First-principles data

Q: What does r2SCAN+rVV10 give for a Hf atom (in C10H10ClHf; bonded to Cl and 10 C, and to O of the surface) of the adsorbed product of the step O-H* + HfCp2Cl2 → O-Hf(C5H5)2Cl* + HCl on OH-terminated α-cristobalite SiO2(101) bearing 4.9 single Si–OH groups per square nanometer (coverage 0.61 × 10¹⁴ cm⁻²) (remark: the product may have lower forms)?
A: The Hf–Cl bond length is 2.47 Å, the smallest bond length d(Hf–C) is 2.47 Å, the d_max(Hf–C) is 2.53 Å, the length of the Hf-O bond to the substrate is 1.96 Å and the perpendicular height above the outermost heavy atom of the adsorbate-free substrate is 1.8 Å.

Task: estimate the HSE06 result for a F interstitial in rutile tin dioxide (P4_2/mnm) (remark: a lower state may be missing; the guest may have taken a host atom's site; a further charge may be stable; this method missed its lab check).
Answer: highest stable charge state 1 e

Q: What does optB86b-vdW give for a bilayer of WSSe (Se-W-S from the bottom) on WSSe (S-W-Se from the bottom) in AbA CbC stacking (stacking notation starts at the bottom, capitals mark anions) (remark: not checked against measurements)?
A: The vacuum-aligned VBM (upper-side vacuum) is -5.886 eV and the CBM energy referenced to the top-surface vacuum level is -4.374 eV.

Q: What does HISS give for substitutional N at the O site in a-InGaZnO with In:Ga:Zn = 2:1:1 (O site, d(O–In) = 2.10, 2.17, 2.19, 2.38 Å in the pristine structure) (remark: a learned potential made the glass; not checked against measurements, and a related check on crystals missed; a single hole may be bound too weakly; one site in one model)?
A: The (0/-1) acceptor level below the conduction band is 1.40 eV and the acceptor ionization energy (0/-1) is 1.98 eV.

Q: What does LDA on r2SCAN+rVV10 geometries give for an orthorhombic (Pca2_1) Hf0.5Zr0.5O2(001) ferroelectric capacitor with Nb(110) electrodes at zero bias (8 cation layers, ordered cation arrangement, mismatch taken up by straining the bcc Nb, abrupt interfaces, no domain walls, P = 0 taken at cubic fluorite) (remark: the same calculation in HSE06 missed its lab check)?
A: The electron injection barrier at the electrode from which the polarization points away is 0.88 eV, the electron SBH at the interface on the head side of the polarization vector is 0.70 eV, the hole barrier height for polarization directed away from the interface is 3.13 eV and the hole SBH at the interface on the head side of the polarization vector is 3.31 eV.

Task: estimate the RPBE//r2SCAN+rVV10 result for the etch step F2(g) → F (on a further Si and a further Si) + F (on the site's own Si), with the surface's Si-Si parted (the first reaction of F2 near the Si-Si dimer bond of (*Si)2(*SiF)SiF; biaxially strained by +2%) on Si(100)-(2×1), with one F on each dimer atom (1.23 nm² cell) (remark: not checked against measurements).
Answer: adsorption energy E_ads before reaction (negative = exothermic) 0.09 eV and product energy relative to the separated reactants -5.69 eV

Q: What does B3LYP-D4/C-PCM give for the second transition state in the aqueous oxidation of the Ge-Si bond of Ge(SiH3)(OH)2-SiH3 (a cluster model of SiGe) by H2O2 (2 further explicit waters, etchant at 1 mol/L, multistep oxidation; at this point: H transfer)?
A: The Ge–Si distance to the leaving group is 2.430 Å and the imaginary frequency magnitude is 407 cm⁻¹.

Task: estimate the r2SCAN result for the fcc Al(111) / 8 F atoms per nm² / fcc Al(111) junction (listed from the bottom up, close-packed rows parallel, the two leads twinned) (remark: this method missed its lab check; an idealized interface; the parted faces rebuild).
Answer: W_sep at the weakest cut 0.41 J/m²

Task: estimate the HSE06 (partly with r2SCAN force constants) + T-matrix and Boltzmann transport result for a substitutional Co impurity at the Ga site in indium gallium zinc oxide (ZnInGaO4) (R3m) (BTE-RTA, 300 K, ordered host, q = 0, spin moment 2 μB per defect, n_def = 1 × 10²⁰ cm⁻³) (remark: the same calculation in r2SCAN missed its lab check; leaves out scattering by the defect's spin or reorientation; the real, disordered material conducts heat much less well).
Answer: ν at 50% cumulative κL 1.8 THz and phonon mean free path (MFP) at which cumulative κ reaches 50% of the total 180 nm

Q: What does harmonic transition-state theory on rev-vdW-DF2 give for the reaction Ta(NH)Br2* + H* → Ta(NH)Br* + HBr* on N-terminated ε-TaN(10-11) (remark: this method missed its lab check on barriers; a much lower path may exist; only an estimate, as no saddle converged)?
A: The log10 of the forward rate coefficient in s⁻¹ per surface site at 200 °C, for unit coverages of the reactants is -25.6, the log10 of the forward rate coefficient in s⁻¹ per surface site at 300 °C, for unit coverages of the reactants is -18.5, the log10 of the forward rate coefficient in s⁻¹ per surface site at 400 °C, for unit coverages of the reactants is -13.5 and the log10 of the reverse rate constant in s⁻¹ at 300 °C, per site at unit coverages is 3.3.

Task: estimate the PBEsol ΔSCF on r2SCAN+rVV10 geometries result for an S atom (bonded to 2 H, and to Si of the surface) of intact adsorbed H2S on clean β-Si3N4(0001) surface (coverage 0.67 × 10¹⁴ cm⁻²) (remark: not checked against measurements; the surface is metastable, as it has a lower form; at best metastable, as a reacted form is lower).
Answer: S 2p3/2 binding energy shift relative to S bonded to 2 H in gas-phase H2S 0.60 eV

Task: estimate the ωB97M-V//ωB97X-D3(BJ) result for the gas-phase dissociation OsO3F2 → OsO2F2 + O (remark: not checked against measurements; far from the other functionals).
Answer: BDE(0 K) 3.04 eV